First-principles data

When MnPtSbO6 in Pc, monoclinic is calculated with r2SCAN+U, the calculated rate of change of the minimum vertical gap with the natural logarithm of volume is -2.32 eV, the fractional change in magnetic moment per fractional change in volume is 0.19 and the modulus of hydrostatic compression is 210 GPa. When BaNb(PO4)2 in C2/m, monoclinic is calculated with r²SCAN, the calculated rate of change of the minimum vertical gap with the natural logarithm of volume is 1.04 eV, the fractional change in magnetic moment per fractional change in volume is 0.13 and the modulus of hydrostatic compression is 55.0 GPa. When AuSbSe2 in R-3m, rhombohedral is calculated with r2SCAN+rVV10, the calculated rate of change of the minimum vertical gap with the natural logarithm of volume is 1.73 eV and the modulus of hydrostatic compression is 33.6 GPa. When AgInSnTe4 in I-4 is calculated with r2SCAN+rVV10, the calculated rate of change of the minimum vertical gap with the natural logarithm of volume is -0.34 eV and the modulus of hydrostatic compression is 29.4 GPa. We ran r2SCAN+rVV10 on As2Se3 in C2/m, monoclinic and found that its calculated rate of change of the minimum vertical gap with the natural logarithm of volume is 0.36 eV and its modulus of hydrostatic compression is 24.0 GPa. Experiment gives As2Se3 (amorphous) a bulk modulus of 14 GPa. When LiNb3O8 in P21/c, monoclinic is calculated with r²SCAN, the calculated rate of change of the minimum vertical gap with the natural logarithm of volume is -0.78 eV and the modulus of hydrostatic compression is 106 GPa. We ran r2SCAN+rVV10 on C12H10Dy2O16 in P-1, triclinic (remark: 4f levels left out) and found that its calculated rate of change of the minimum vertical gap with the natural logarithm of volume is 0.13 eV and its modulus of hydrostatic compression is 37.1 GPa. We ran r2SCAN+rVV10 on C10H6O4 in Fdd2, orthorhombic and found that its calculated rate of change of the minimum vertical gap with the natural logarithm of volume is 0.88 eV and its modulus of hydrostatic compression is 14.6 GPa.